Computed values

We ran r2SCAN on an O atom (bonded to 1 In and 2 Ga; 1.95 Å from the defect) at interstitial H (charge -1; as a hydroxyl; nearest metals Zn at 2.4 Å, Zn at 2.5 Å, Ga at 2.5 Å, Ga at 2.5 Å and In at 2.8 Å) in InGaZnO4 in the amorphous phase (remark: not checked against measurements; a learned potential made the glass; metals trap two of the electrons, and in HSE06 such forms are almost never as stable as charge +1; without the cell's charged background, about 0.2 eV higher per unit of positive charge; with the core hole its sign may differ) and found that its initial-state chemical shift of the O 1s binding energy from its mean in the defect-free film is 0.26 eV and its change in the atom's initial-state O 1s binding energy on introducing the defect is 0.13 eV.